Computed values

Calculations on Co2PdNi [R-3m] with EAM (force field) yield a shear modulus (Hill average) of 57.26 GPa, a Young's modulus (Hill average) of 153.9 GPa, an elastic constant C11 of 262.0 GPa, an elastic constant C12 of 126.4 GPa, an elastic constant C13 of 106.5 GPa and an elastic constant C33 of 276.7 GPa.

With SevenNet-0 (machine-learned potential), we obtain for ordered CsPbI0.5Cl1.5Br [Fmmm] a shear modulus (Hill average) of 7.30 GPa, a Young's modulus (Hill average) of 19.56 GPa and a highest zone-centre vibration of the computed cell of 228.3 cm⁻¹.

Calculations on Y2NiPtSb2 [P-4m2] with PBE yield a shear modulus (Hill average) of 50.50 GPa, a Young's modulus (Hill average) of 128.4 GPa, an energy of mixing from YNiSb and YPtSb in the F-43m structure of 11.58 meV/atom, a Poisson's ratio (Hill average) of 0.272, a longitudinal speed of sound in a polycrystal of 4.441 km/s and a transverse speed of sound in a polycrystal of 2.487 km/s.

Calculations on InGaO3 [R32] with PBE yield a shear modulus (Hill average) of 68.66 GPa, a Young's modulus (Hill average) of 181.8 GPa, an elastic constant C11 of 295.6 GPa, an elastic constant C12 of 150.1 GPa, an elastic constant C13 of 106.3 GPa and an elastic constant C33 of 245.1 GPa.

With PBEsol, we obtain for cooperite (platinum monosulfide) a shear modulus (Hill average) of 33.84 GPa, a Young's modulus (Hill average) of 94.38 GPa, an elastic constant C11 of 211.3 GPa, an elastic constant C12 of 66.18 GPa, an elastic constant C13 of 139.7 GPa and an elastic constant C33 of 326.8 GPa.

Calculations on TiNbGe2Si2 [C2] with SevenNet-0 (machine-learned potential) yield a shear modulus (Hill average) of 57.94 GPa and a Young's modulus (Hill average) of 152.6 GPa.

Calculations on Ti4Pt4Sn3Pb [P-43m] with MACE-MPA-0 (machine-learned potential) yield a shear modulus (Hill average) of 44.78 GPa, a Young's modulus (Hill average) of 120.2 GPa, a highest zone-centre vibration of the computed cell of 233.0 cm⁻¹, an energy of mixing from TiPtSn and TiPtPb in the F-43m structure of -5.007 meV/atom, a Poisson's ratio (Hill average) of 0.342 and a longitudinal speed of sound in a polycrystal of 4.233 km/s.

Calculations on Se2S7 [P1] with PET-OMAD-S+D3(BJ) (machine-learned potential) yield a shear modulus (Hill average) of 15.38 GPa, a Young's modulus (Hill average) of 38.41 GPa, a highest zone-centre vibration of the computed cell of 424.4 cm⁻¹ and a Poisson's ratio (Hill average) of 0.248.

With MACE-MPA-0 (machine-learned potential), we obtain for Ti5NiBPb2 [Amm2] a shear modulus (Hill average) of 45.60 GPa, a Young's modulus (Hill average) of 120.6 GPa, a highest zone-centre vibration of the computed cell of 452.1 cm⁻¹, a Poisson's ratio (Hill average) of 0.322, a longitudinal speed of sound in a polycrystal of 4.663 km/s and a transverse speed of sound in a polycrystal of 2.390 km/s.

Calculations on ordered MgSi0.5Ge0.5O3 [R3] with rigid-ion Morse (force field) yield a shear modulus (Hill average) of 88.37 GPa, a Young's modulus (Hill average) of 230.2 GPa, a highest zone-centre vibration of the computed cell of 892.4 cm⁻¹, a Poisson's ratio (Hill average) of 0.302, a longitudinal speed of sound in a polycrystal of 8.564 km/s and a transverse speed of sound in a polycrystal of 4.559 km/s.

Calculations on Pb5S4Se [I4/mmm] with PET-MAD-S 1.6 (machine-learned potential) yield a shear modulus (Hill average) of 26.12 GPa, a Young's modulus (Hill average) of 67.56 GPa, an elastic constant C11 of 88.58 GPa, an elastic constant C12 of 57.05 GPa, an elastic constant C13 of 18.24 GPa and an elastic constant C33 of 125.9 GPa.

Calculations on Nb3CN2 [Immm] with PET-OMat-S (machine-learned potential) yield a shear modulus (Hill average) of 144.0 GPa, a Young's modulus (Hill average) of 368.2 GPa, a Poisson's ratio (Hill average) of 0.279, a longitudinal speed of sound in a polycrystal of 7.742 km/s, a transverse speed of sound in a polycrystal of 4.288 km/s and an elastic Debye temperature of 634.4 K.

With PET-OMat-S (machine-learned potential), we obtain for Ta3Nb3As5P [Cm] a shear modulus (Hill average) of 93.83 GPa, a Young's modulus (Hill average) of 238.3 GPa, a highest zone-centre vibration of the computed cell of 352.2 cm⁻¹, an energy of mixing from TaNbP2 and TaNbAs2 in the Cm structure of 3.833 meV/atom, a Poisson's ratio (Hill average) of 0.270 and a longitudinal speed of sound in a polycrystal of 5.533 km/s.

Calculations on ordered Mg0.25Cd0.25Zn0.5O [I4/mmm] with PBEsol yield a shear modulus (Hill average) of 71.12 GPa, a Young's modulus (Hill average) of 186.8 GPa and a highest zone-centre vibration of the computed cell of 537.2 cm⁻¹.

With MACE-MPA-0 (machine-learned potential), we obtain for Al5Ga3PAs7 [Cm] a shear modulus (Hill average) of 35.73 GPa, a Young's modulus (Hill average) of 93.06 GPa, a highest zone-centre vibration of the computed cell of 395.5 cm⁻¹, an energy of mixing from Ga8PAs7 and Al8PAs7 in the Cm structure of 0.957 meV/atom, a Poisson's ratio (Hill average) of 0.302 and a Vickers hardness (empirical estimate) of 5.396 GPa.

With PET-OMAD-S+D3(BJ) (machine-learned potential), we obtain for ordered CsPbBr2.75Cl0.25 [Pm] a shear modulus (Hill average) of 8.93 GPa, a Young's modulus (Hill average) of 23.23 GPa, a highest zone-centre vibration of the computed cell of 162.1 cm⁻¹, an energy of mixing from CsPbBr3 and CsPbCl3 in the Pnma structure of 2.006 meV/atom, a Poisson's ratio (Hill average) of 0.301 and a longitudinal speed of sound in a polycrystal of 2.374 km/s.